Calculated properties

[r2SCAN+D3(BJ)+SOC] AgCsI2 [P4/nmm, no. 129], lattice fixed to that of CsAgBr2: calculated bandgap = 1.54 eV
[rev-vdW-DF2] NiPt2Fe [P4/mmm, no. 123]: density of electronic states g(E) within roughly 0.2 eV on either side of the Fermi level = 0.961 states/eV per atom, mean Fermi velocity ⟨v_F⟩ = 3.027 10⁵ m/s, DOS spin polarization near E_F = -56.65 %, largest local magnetic moment (spin contribution) = 3.089 Bohr magnetons
[r2SCAN] Cd5S2SeTe2 [R3m, no. 160]: harmonic mean of the directional hole effective masses = 0.264 m0
[PBEsol] AgLi2PO4 [I-42m, no. 121]: softest optical mode frequency at q = 0 (negative if unstable) = 83.97 cm-1, average ε_∞ = 3.293, average κ_L at room temperature = 3.603 W m-1 K-1, κ_ph(300 K) perpendicular to the c axis = 3.956 W m-1 K-1, lattice thermal conductivity parallel to c (300 K) = 2.896 W m-1 K-1, average lattice thermal conductivity of the isotopically pure crystal at room temperature = 3.629 W m-1 K-1
[HSE06] Pd2PtHf [P4/mmm, no. 123]: bulk modulus K = 211 GPa
[HSE06] MgCd2S2Te [Imm2, no. 44] (remark: without LO-TO splitting): maximum zone-center phonon frequency (no LO-TO splitting) = 338 cm-1
[PBEsol] Ru3Rh [Pmm2]: density of electronic states g(E) within roughly 0.2 eV on either side of the Fermi level = 0.870 states/eV per atom, mean Fermi velocity ⟨v_F⟩ = 5.173 10⁵ m/s, Drude plasma energy ħω_p averaged over directions = 7.516 eV, ⟨ρλ⟩ (orientational average) = 5.267 10⁻¹⁶ Ω m²
[HSE06] K3Br2ClF6 [C2/m]: average volume per atom = 24.1 Å3/atom
[rVV10] alpha-mercury sulfide: unit-cell parameter a = 4.250 Å, cell length c = 9.700 Å, ρ_calc = 7.640 g/cm^3, average nearest-neighbour interatomic distance = 2.442 Å; vs expt.: a = 4.149, c = 9.495 Å (cinnabar, 298 K, X-ray diffraction), density = 8.09 g/cm³ (red, 298 K)
[MACE-MPA-0 (machine-learned potential)] Ag4Ni4Ge [I4/mmm, no. 139] (remark: without LO-TO splitting): maximum zone-center phonon frequency (no LO-TO splitting) = 201 cm-1
[HISS] K4Na2PBi [P-6m2, no. 187]: calculated bandgap = 0.68 eV
[HISS] Au3Mn2Mg [P4/mmm, no. 123] (remark: not the ground state; without LO-TO splitting): maximum zone-center phonon frequency (no LO-TO splitting) = 246 cm-1
[r2SCAN] Cs2LiLuCl6 [Fm-3m]: calculated bandgap = 5.84 eV
[r2SCAN+D3(BJ)] KBrCl2 [P63/mmc]: low-frequency dielectric constant = 5.8
[MACE-MPA-0 (machine-learned potential)] V7Ge [Pm-3, no. 200]: longitudinal wave velocity of the polycrystalline aggregate = 5.766 km s⁻¹, polycrystalline transverse sound velocity = 3.078 km s⁻¹, Debye temperature from elastic constants = 431.6 K
[MACE-MPA-0 (machine-learned potential)] PtCuW2 [Pmmm, no. 47]: formation energy from the elements = 0.07 eV atom⁻¹
[PBEsol+D3(BJ)] AsOF [Pna21, no. 33], +2% [001] uniaxial strain: calculated bandgap = 4.09 eV
[HSE06] Ge3Si5 [R3m, no. 160], +1.6% [0001] uniaxial strain: softest optical mode frequency at q = 0 (negative if unstable) = 65.61 cm-1
[HSE06] Au2InAsS4 [P1, no. 1]: calculated direct band gap = 2.067 eV
[HSE06+D3(BJ)] Al2MgSe4 [R-3m, no. 166]: calculated bandgap = 2.02 eV
[r2SCAN] SrCoO6Br [P312]: unit-cell parameter a = 4.874 Å, cell length c = 5.440 Å, ρ_calc = 4.784 g/cm^3, average nearest-neighbour interatomic distance = 1.899 Å, shortest bond length from O to its first coordination sphere = 1.818 Å, distance from O to its farthest first-shell neighbor = 1.872 Å
[LDA] Ir2Si [Fm-3m, no. 225]: density of electronic states g(E) within roughly 0.2 eV on either side of the Fermi level = 0.799 states/eV per atom, mean Fermi velocity ⟨v_F⟩ = 6.731 10⁵ m/s, polycrystalline shear modulus in the Voigt-Reuss-Hill approximation = 76.99 GPa, E_Hill = 212.1 GPa, elastic modulus C11 = 494.0 GPa, elastic modulus C12 = 186.1 GPa
[HSE06] BaZrO3 [I4/mcm]: calculated direct band gap = 4.855 eV; vs expt.: BaZrO3 (cubic perovskite, Pm-3m): smallest direct gap = 5.3 eV (Gamma-Gamma)
[PBEsol] GaBAsSb [Cc]: softest optical mode frequency at q = 0 (negative if unstable) = 82.70 cm-1
[r2SCAN] GaKSi [P-6m2, no. 187] (remark: doubtful: two programs disagree under PBEsol): unit-cell parameter a = 4.147 Å
[HSE06] SnAu4Ge3As4 [P1, no. 1]: calculated bandgap = 0.39 eV
[r2SCAN] TaMg3N3 [Cmcm, no. 63], biaxial ε_∥ = +1%, (100) plane: distance from N to its farthest first-shell neighbor = 2.456 Å, relative change in the (100) interplanar spacing = -0.870 %
[DD-r2SCANH] SnBa2I6 [C2/m, no. 12]: calculated bandgap = 3.58 eV
[PBEsol] BiAg5F8 [C2/m, no. 12]: formation energy from the elements = -1.25 eV atom⁻¹
[HSE06] AuK2Br2Cl2 [Cmmm, no. 65], biaxial ε_∥ = -1%, (001) plane: average volume per atom = 32.4 Å3/atom
[r2SCAN] In2Ni3Ge [P6/mmm, no. 191]: average volume per atom = 16.0 Å3/atom
[r2SCAN] RhRuBa2Ge2 [P-4m2, no. 115], +1% [100] uniaxial strain: average volume per atom = 29.3 Å3/atom